compound, symmetry, case, functional, remark, result
orthorhombic PtSi, "Pnma, orthorhombic", "unsupported Ø 1.17 nm nanowire with [100] axial orientation, made, 40 atoms per repeat, as Pt20Si20", r²SCAN, partly reconstructed from the ideal cut, density of states at the Fermi level 0.356 states/(eV atom)
reaction HfCp2(NH)Cl* → HfCp2Cl* + NH* on Hf/N-terminated HfN(100), -, -, rev-vdW-DF2, "a lower path, on which other bonds change too, may exist; the barrier may be too low, as DFT didn't follow the whole path; the barrier may be far too high, as the path may not begin at the reactant's lowest pose", "d(Hf–N) at the transition state for the bond being cleaved 3.16 angstrom; rigid-slab imaginary frequency at the first-order saddle point, given as a positive number 49 cm-1; net atomic Bader charges summed over the adsorbate in the transition state -1.47 e; zero-point energy correction to the forward activation energy 0.01 eV"